DFT results

Crystal  Space group  Theory  Remark  Formation energy per atom [eV atom⁻¹]
Hf2MoWSi8  C222  WC  doubtful: it includes the strain energy of another functional's geometry  -0.46
Al3Ti3C4  P3m1  DFT (PBE)  doubtful: it includes the strain energy of another functional's geometry  -0.25